DFT results

In experiments on Bi (phase not stated), the band gap is 0.8 eV (monolayer, planar honeycomb bonded to SiC(0001), topologically nontrivial gap). We ran LDA+SOC on simple cubic Bi (Pm-3m) and found that its theoretical bandgap is 0.00 eV.
When Ba2ZrSnO6 (P4/mmm) (+1.2% biaxial strain parallel to (110)) is calculated with MACE-MPA-0+D3(BJ) (machine-learned potential), the strain energy is 3.874 meV atom⁻¹ and the mean in-plane stress σ_∥ (positive = tensile) is 3.404 GPa.
We ran DFT (r2SCAN) on Sn3Ge3N8 (R3) and found that its theoretical E_g (direct) is 1.101 eV.
We ran DFT (PBE) on CoNi3Si4 (R3) and found that its N(E) within ~0.2 eV of E_F is 0.311 states/eV per atom.